Computed values

When the niobium–chlorine complex (Nb<sub>Zr</sub>–Cl<sub>O</sub>) in monoclinic zirconia (charge -1, spin 1/2, on the O site with 3 Zr at a mean 2.09 Å, about C1 symmetry, nucleus: Zr with 7 O at 2.06 to 2.30 Å, 3.4 Å from the atom with the most spin) is calculated with PBEsol on HSE06 geometries (remark: not checked against measurements; the sign means little, as η is near 1), the quadrupole coupling eQVzz/h of ⁹¹Zr is -22.4 MHz.